Calculated properties

[r2SCAN ΔSCF] InGaZnO4 (amorphous, low density, 5.24 g/cm³), In atom (with a share of the trapped electrons; neighbours O at 2.10, 2.12 and 2.15 Å; nearest metal Ga at 2.60 Å; 4.62 Å from the defect) at interstitial H (charge -1; as a hydroxyl; nearest metals Ga at 2.5 Å, In at 2.6 Å, In at 2.8 Å, In at 2.8 Å and In at 3.1 Å) (remark: not checked against measurements; a learned potential made the glass; metals trap two of the electrons, and in HSE06 such forms are almost never as stable as charge +1; without the cell's charged background, about 0.2 eV higher per unit of positive charge): core-electron binding energy shift ΔCEBE of In 3d from the In mean in the defect-free film = -0.10 eV